Calculations on KOsF6 in R-3 with DFT-r2SCAN yield a field gradient Vzz (Os) of -3.29 ×10²¹ V/m² and a field gradient's asymmetry (Os) of 0.00.

With r2SCAN+rVV10 shifted to the HSE06 gap, we obtain for RbKAs3 in Fmmm a refractive index at 589 nm of 1.16.

With DFT-HSE06, we obtain for Ba5V5O14 in C2/m a sizes of the largest moments within atomic spheres (V) of 1.86 μB.

With DD-RSH-CAM, we obtain for a substitutional O impurity at the P site in arsenopyrite-type rhodium diphosphide in No. 14 (4e site (0.34, 0.62, 0.13)) a transition level above valence band (+1/0) of 0.19 eV and a transition level below conduction band (+1/0) of 0.36 eV.

With DFT-r2SCAN, we obtain for La2RuSn2 in No. 12 a Curie Weiss temperature of 119 K.

With DFT-r2SCAN, we obtain for Au3ScO6 in No. 2 an electron polaron mass of 3.2 m_e.

Calculations on a neutral Zn monovacancy in wurtzite-stannite copper zinc silicon sulfide (Zn-rich conditions) with DFT-r2SCAN (remark: ends as Cu on Zn's site beside a vacancy of Cu) yield a formation energy of 1.83 eV.

With DFT-r2SCAN, we obtain for BaGa2SiO6 in No. 15 (at T = 300 K) a frequency below which heat is carried (50%) of 89 cm-1 and a frequency below which heat is carried (90%) of 276 cm-1.

With DFT-r2SCAN, we obtain for AuIrS2 in No. 166 a field gradient Vzz (Au) of -49.3 ×10²¹ V/m², a field gradient's asymmetry (Au) of 0.00, a quadrupole coupling size (Au) of 652 MHz, a highest NQR line (Au) of 326 MHz, a field gradient Vzz (Ir) of 14.5 ×10²¹ V/m² and a field gradient's asymmetry (Ir) of 0.00.

With DFT-r2SCAN, we obtain for the 197Au Mössbauer resonance in Tb2Au2Sn in No. 127 a quadrupole splitting (Au) of -1.47 mm/s, a field gradient Vzz (Au) of -12.9 ×10²¹ V/m² and a field gradient's asymmetry (Au) of 0.68.

With DFT-r2SCAN, we obtain for NbN on CdZnTe2(110) an interface energy of 1.22 J/m².

With DFT-r2SCAN, we obtain for a neutral Ge monovacancy in zirconium germanate in No. 88 (Ge-rich conditions) a unrelaxed formation energy of 11.68 eV.